TiO2(B) in C2/m, monoclinic, (100) surface, 5.9 Å slab by PBE => electron affinity 4.56 eV [experiment: TiO2 (phase not stated): electron affinity = 4.1 eV]
monoclinic As3 Ga4 P1(010) slab in Cm, monoclinic, 6.0 Å slab by PBEsol => electron affinity 4.91 eV
HfSnO4 in Cmmm, (100) surface, 13.4 Å film by LDA => electron affinity 6.21 eV
orthorhombic Ge1 Sn1(100) slab in Pmna, orthorhombic, 4.3 Å thick hydrogen-passivated film by LDA => electron affinity 3.65 eV
rhombohedral O2 Pb1 Sn1(11-20) slab in R3m, rhombohedral, 7.6 Å slab by HSE06@PBE => electron affinity 3.12 eV
monoclinic Hf1 O4 Zr1(001) slab in P2/c, monoclinic, 5.3 Å slab by PBEsol => electron affinity 2.16 eV
orthorhombic S4 Sn1 Ti1(110) slab in Imma, orthorhombic, 10.2 Å slab by PBEsol => electron affinity 5.48 eV
halite (NaCl), (001) surface, 8.4 Å slab by PBEsol => electron affinity 1.67 eV [experiment: NaCl (Fm-3m): electron affinity = 0.5 eV (single crystal, from Ag vacuum threshold minus Ag contact barrier, internal photoemission threshold)]
trigonal In2 N1 P1(11-20) slab in P3m1, trigonal, 3.9 Å slab by PW91 => electron affinity 3.72 eV
Bi1 Sb1 Te3, ultrathin sheet by PBEsol+D3 => electron affinity 4.37 eV
trigonal Al2 Ge2 Se5 in P-3m1, trigonal, ultrathin sheet, layer count 2 by r²SCAN => electron affinity 5.27 eV
monoclinic Ca1 F4 Pb1(010) slab in P2_1/m, monoclinic, 3.8 Å slab by HSE06@PBE => electron affinity 1.59 eV